{"formula": "Al1 O3 Si1", "case": "(101̄0) slab, ~8 Å thick, indexed on the ordered crystal's axes, outermost O replaced by Te", "xc": "N12-SX", "E_vac − E_VBM [eV]": 3.7}
{"formula": "Ga4SeS3", "sg": "C2/m", "case": "sheet, 1 layer", "xc": "PBEsol+D3(BJ)", "E_vac − E_VBM [eV]": 6.0}
{"formula": "H6 Ru1 Sr2", "sg": "Fm3̄m, #225", "case": "(110) slab, 8.0 Å thick layer", "xc": "GGA-PBEsol", "E_vac − E_VBM [eV]": 3.9}
{"formula": "Cs3 F1 H2", "sg": "I4/mmm, #139", "case": "(110) slab, 9.2 Å thick layer", "xc": "HSE", "E_vac − E_VBM [eV]": 3.7}
{"formula": "Ga1 In1 S1 Se1", "case": "freestanding sheet", "xc": "r2SCAN+rVV10", "remark": "doubtful", "E_vac − E_VBM [eV]": 6.1}
{"formula": "Bi1 Cu1 F2 S1", "sg": "Cmcm, #63", "case": "(110) slab, 7.3 Å thick layer", "xc": "HISS+SOC", "E_vac − E_VBM [eV]": 7.0}
{"formula": "Be1 S4 Zn3", "sg": "I4̄2m, #121", "case": "(100) slab, 13.1 Å thick layer", "xc": "GGA-PBEsol", "E_vac − E_VBM [eV]": 6.4}
{"formula": "F1 Se2 Sr1 Y1", "sg": "P4/nmm, #129", "case": "(100) slab, 8.1 Å thick layer", "xc": "r2SCAN+D3(BJ)-ATM", "E_vac − E_VBM [eV]": 4.6}
{"formula": "N3 Sr2 Ta1", "sg": "C2/c, #15", "case": "(001) slab, 6.2 Å thick layer", "xc": "r²SCAN", "E_vac − E_VBM [eV]": 3.9}
{"formula": "As1 Ba2 Bi1 Cd1", "sg": "Cmc2₁, #36", "case": "(100) slab, 4.7 Å thick layer", "xc": "HSE", "E_vac − E_VBM [eV]": 2.7}
{"formula": "Hf1 N2 Zn1", "sg": "P3m1, #156", "case": "(112̄0) slab, 9.7 Å thick layer", "xc": "HSE", "E_vac − E_VBM [eV]": 4.9}
{"formula": "Cd1 S2 Te3 Zn4", "sg": "Cm, #8", "case": "(010) slab, 6.2 Å thick layer", "xc": "r²SCAN", "E_vac − E_VBM [eV]": 5.7}
{"formula": "Ge1 Mg2 O8 Si2", "sg": "C2/m, #12", "case": "(001) slab, 7.6 Å thick layer", "xc": "MS1", "E_vac − E_VBM [eV]": 6.9}
{"formula": "Ga4 S3 Te1", "sg": "Cm, #8", "case": "freestanding sheet, 1L", "xc": "HISS+SOC", "remark": "doubtful", "E_vac − E_VBM [eV]": 5.9}
{"formula": "Bi1 S1 Te1", "sg": "C2/m, #12", "case": "(110) slab, 4.1 Å thick layer", "xc": "optPBE-vdW", "E_vac − E_VBM [eV]": 4.3}
{"formula": "Ga2 S1 Te1", "sg": "C2/m, #12", "case": "freestanding sheet, 1L", "xc": "r2SCAN+D3(BJ)", "E_vac − E_VBM [eV]": 5.8}